r2SCAN+U predicts that monoclinic Ca2 Na3 O6 W1 (space group C2/m, #12) has a formation energy from the elements of -2.5 eV per atom.
r²SCAN gives hexagonal As2 Mo1 V1 (space group P6₃/mmc, #194) a G of 88 GPa and a Young modulus of 215 GPa.
HSE predicts that Rb4NbSbCl12 (space group P4/mmm) has a calculated VBM–CBM gap of 0.2 eV.
r2SCAN+rVV10 gives LiMo2S4F (space group P3m1) a G of 32 GPa and a Young modulus of 79 GPa.
r2SCAN+U predicts that monoclinic Fe1 O5 Sr1 V1 (space group C2/c, #15) has an atomic volume of 13 Å3/atom.
r2SCAN+U+rVV10 predicts that orthorhombic Br1 Cl1 Mn1 (space group P2₁2₁2₁, #19) has a max. AM spin splitting of 0.33 eV, an average AM spin splitting of 0.055 eV and an E(lowest non-altermagnetic order) − E(lowest altermagnetic order) of 13.2 meV per magnetic atom.
r²SCAN predicts that half-Heusler LiCaP (space group F-43m, #216) has a density of 1.90 g cm⁻³, a formation energy with respect to competing phases of 90 meV per atom and an atomization energy per atom of 3.46 eV per atom.
r²SCAN predicts that orthorhombic C2 Ho1 Mn1 (space group Amm2, #38) has a density of 8.10 g cm⁻³, a formation energy with respect to competing phases of -13 meV per atom and a Fermi-level density of states of 0.31 per eV per atom.
r²SCAN gives rhombohedral Cu2 Ni1 S8 Sn3 (space group R-3m, #166) a largest local moment of 1.41 Bohr magnetons, a net magnetization of 0.00 T and an energy change from FM to the most stable non-FM ordering of -26 meV per magnetic atom.
r²SCAN predicts that cubic B1 Lu1 Ni4 Sn1 (space group F-43m, #216) has a density of 8.91 g cm⁻³, a formation energy with respect to competing phases of 358 meV per atom, an atomization energy per atom of 4.72 eV per atom and a Fermi-level density of states of 0.26 per eV per atom.
r²SCAN predicts that hexagonal Cr1 H3 K1 (space group P6₃/mmc, #194) (remark: the magnetic order is undecided) has a largest local moment of 2.81 Bohr magnetons, a net magnetization of 0.00 T, a magnitude of the spin polarisation of the Fermi-level density of states of 0.0 % and an energy change from FM to the most stable non-FM ordering of -2 meV per magnetic atom.
r²SCAN predicts that monoclinic Fe3 Mn1 O8 (space group C2/m, #12) has a density of 5.15 g cm⁻³, a formation energy with respect to competing phases of 74 meV per atom, an atomization energy per atom of 4.82 eV per atom and a Fermi-level density of states of 0.18 per eV per atom.
anisotropic Eliashberg theory in PBEsol gives hexagonal Ga2 Rh3 Sr1 (space group P6/mmm, #191) a superconducting critical temperature Tc (anisotropic Migdal–Eliashberg) of 4.8 K.
PBE+U predicts that orthorhombic gadolinium chromite has a largest local moment of 6.78 Bohr magnetons, a net magnetization of 0.81 T and an energy change from FM to the most stable non-FM ordering of -24 meV per magnetic atom.
r2SCAN+rVV10 gives trigonal magnesium hydroxide (space group P31m, #157) a calculated lowest direct bandgap of 5.37 eV.
GGA-PBE gives cubic double perovskite Sr₂ScTaO₆ a formation energy from the elements of -3.2 eV per atom.